First-principles data

According to r2SCAN meta-GGA, a V_In-Sn_In pair in CuAu-I ordered InGaAs2 (In and Ga in alternate (001) planes (the real alloy is mostly random), charge -2) has a Bader charge of one As atom 1.4 Å from the defect center of -0.47 e, a mean Bader charge on 2 As atoms at 3.0 Å from the defect centre of -0.52 e, a mean Bader charge on 2 As atoms at 3.4 Å from the defect centre of -0.69 e, a mean Bader charge on 2 Ga atoms at 3.5 Å from the defect centre of 0.64 e, a mean Bader charge on 2 Ga atoms at 3.6 Å from the defect centre of 0.63 e and a Bader charge of one As atom 4.0 Å from the defect center of -0.54 e.
At the r2SCAN+rVV10 level, the band of the Si-O stretch of OH bonded to Si (mixed with the bend of OH bonded to Si; motion of the slab's own bonds; 8 modes per cell) at the reacting site before the step In-O-H* + HfCl4 → In-O-HfCl3* + HCl (earlier: InMe3 binds at O-H and loses Me as CH4, then H2O replaces the grafted group's Me with OH, releasing CH4 (twice)) on low-cristobalite SiO2(101) (single-silanol coverage: 4.9 nm⁻²) (1.6 nm² cell) (remark: such values missed their lab check in r2SCAN+rVV10) shows a ν̃_harm of the band's lowest-wavenumber component of 898 cm^-1, a harmonic vibrational frequency of the band's highest mode of 988 cm^-1, a band position in the harmonic approximation with the electric vector perpendicular to the surface of 937 cm^-1 and a harmonic frequency ω as probed by a surface-parallel IR field of 942 cm^-1.